Computed values

## SrPdAs (strontium palladium arsenide) (P-6m2)
DFT (LDA) results
heat of formation: -0.99 eV per atom

## Ca2YO3 (P-3m1)
DFT-r2SCAN results
heat of formation: -3.14 eV per atom

## SrFe7O12 (Im-3)
AM05 results
remark: doubtful: it includes the strain energy of another functional's geometry
heat of formation: -1.32 eV per atom

## GeSSe (P2)
RPA@r2SCAN results
heat of formation: -0.37 eV per atom

## WO2 (tungsten oxide) (C2/c)
rev-vdW-DF2 results
heat of formation: -1.96 eV per atom
observed: WO2 (monoclinic, P21/c): formation enthalpy = -589.5 kJ/mol, or -2.037 eV/atom (298 K)

## In4GaAs5 (indium gallium arsenide) (I-4)
DFT-PBEsol results
heat of formation: -0.22 eV per atom

## Re2NbS2Se4 (P3m1)
r2SCAN+D3(BJ) results
heat of formation: -0.53 eV per atom

## ZrCo2As2 (zirconium cobalt arsenide) (P-3m1)
MACE-MPA-0 (machine-learned potential) results
heat of formation: -0.56 eV per atom

## TeAsBr (P21/m)
DFT (LDA) results
remark: doubtful: it includes the strain energy of another functional's geometry
heat of formation: -0.34 eV per atom

## CsAgS3 (cesium silver sulfide) (C2/c)
DFT (LDA) results
remark: doubtful: it includes the strain energy of another functional's geometry
heat of formation: -0.57 eV per atom

## Cs2BaSn2Te4 (cesium barium tin telluride) (C2/m)
TPSS results
remark: doubtful: it includes the strain energy of another functional's geometry
heat of formation: -0.97 eV per atom

## Sr2PdO3 (strontium palladium oxide) (Immm)
DFT-r2SCAN results
heat of formation: -2.32 eV per atom

## Ti3PbO (titanium lead oxide) (Pm-3m)
optB88-vdW results
remark: doubtful: it includes the strain energy of another functional's geometry
heat of formation: -1.12 eV per atom

## intermetallic TiCuPd (P6/mmm)
TM results
remark: doubtful: it includes the strain energy of another functional's geometry
heat of formation: -0.17 eV per atom

## intermetallic TaTi2W3Al2 (C2)
revTPSS results
remark: doubtful: it includes the strain energy of another functional's geometry
heat of formation: -0.12 eV per atom

## BiInSe3 (bismuth indium selenide) (R3m)
rVV10 results
heat of formation: -0.42 eV per atom

## Sn3Se2Te (P2/m)
DFT-r2SCAN results
heat of formation: -0.34 eV per atom

## intermetallic Co2Ag2Cu3 (I4mm)
SOGGA results
remark: doubtful: it includes the strain energy of another functional's geometry
heat of formation: 0.26 eV per atom

## CoC4N2H4I2 (Cmmm)
SOGGA11 results
remark: doubtful: it includes the strain energy of another functional's geometry
heat of formation: 0.12 eV per atom

## Cd8Te3Se5 (Cm)
SOGGA results
remark: doubtful: it includes the strain energy of another functional's geometry
heat of formation: -0.33 eV per atom

## intermetallic Cu2CoAl3 (P4/mmm)
SCAN results
remark: doubtful: it includes the strain energy of another functional's geometry
heat of formation: -0.46 eV per atom

## Mn7Al2O6 (manganese aluminum oxide) (C2/m)
DFT-HSE06 results
heat of formation: -1.28 eV per atom

## Cd2LaNi (Cmcm)
BEEF-vdW results
heat of formation: -0.36 eV per atom

## intermetallic MgScAl6 (P4/mmm)
DFT (LDA) results
remark: doubtful: it includes the strain energy of another functional's geometry
heat of formation: -0.22 eV per atom